Simulation summary

crystal, symmetry, theory, calculated band-gap energy [eV], measured
Ag2BeF6, P2/c, HSE06, 3.1, -
Cu1 La2 Mn1 O6, "P1̄, #2", HSE06, 2.5, -
beta-B₂O₃, -, HSE06, 10.7, B2O3 (amorphous): optical gap 7.2 eV (UV absorption edge)
Ba2 O5 Sr3, "R3̄m, #166", r2SCAN, 3.1, -